DFT results

rev-vdW-DF2 gives Pt(CH3)2(cod) adsorbed on Si-terminated PtSi(011) (axes b < a < c) (cod: 1,5-cyclooctadiene) a shortest Pt–Si bond length between adsorbate and surface of 2.27 Å, a shortest C–Si bond length between adsorbate and surface of 1.91 Å, a length of the longest Pt-C bond within the adsorbed species of 2.34 Å and a longest carbon-carbon bond length in the adsorbate of 1.55 Å.